Calculated properties

Hf3Zr (space group P6_3/mmc, No. 194) by DFT-r2SCAN => volume 22.6 Å³ per atom
C10H8Br2N2Zn (space group P-1) by r²SCAN + SOC => valence spin splitting 0.00 meV, valence spin splitting coefficient α 0.00 eV Å, conduction spin splitting 0.00 meV, conduction spin splitting coefficient α 0.00 eV Å
Au3ScZr2 (space group Cmmm, No. 65) by DFT-r2SCAN => net magnetic moment 0.22 μB per atom
MgSn2Te3 (space group Fddd, No. 70) by r²SCAN+rVV10 => calculated least direct gap 0.69 eV, calculated band gap with spin-orbit coupling 0.51 eV
Fe4IrNb (space group F-43m, No. 216) by DFT-r2SCAN => sizes of spin moments (with spin-orbit coupling, Nb) 0.63 μB, sizes of spin moments (with spin-orbit coupling, Fe) 2.64 μB, sizes of spin moments (with spin-orbit coupling, Ir) 0.64 μB, net spin moment (with spin-orbit coupling) 9.96 μB per formula unit
MnO7P2 (space group P6_3/m, No. 176) by r²SCAN+U => site moments (Mn) 2.58 μB
Sc5NiCu4 (space group P4/mmm) by DFT-r2SCAN => states at the Fermi level per eV per atom of its element (Sc 3d) 0.71, states at the Fermi level per eV per atom of its element (Ni 3d) 0.42, states at the Fermi level per eV per atom of its element (Cu 3d) 0.10
Ca4Pd5P5 (space group Cmcm) by DFT-r2SCAN => calculated band gap 0.00 eV